monoclinic YLuCd2P2O2 in P2/m by r2SCAN meta-GGA → ⟨d⟩ from the Cd site to its 7 NNs 2.790 angstrom